{"compound": "trigonal ZnB2N2", "space_group": "No. 164", "method": "r²SCAN+rVV10, for the best-conducting or the mean polarisation", "interband onset energy (interband ε₂ = 1, best-conducting or average polarisation) [eV]": 0.37, "lowest plasmon energy (best-conducting or mean polarization) [eV]": 1.81}
{"compound": "monoclinic TiK2O2S", "space_group": "No. 15", "method": "HSE06, of the electrons alone, at long wavelengths", "double refraction": 0.229, "refraction index": 1.852}
{"compound": "triclinic Hf3HF11", "space_group": "No. 1", "method": "DFT-r2SCAN", "ΔE_f [eV/atom]": -3.7}
{"compound": "rhombohedral ruthenium(VIII) oxide", "space_group": "No. 161", "method": "DFT-HSE06", "theoretical minimum vertical gap between the valence and conduction bands [eV]": 3.17}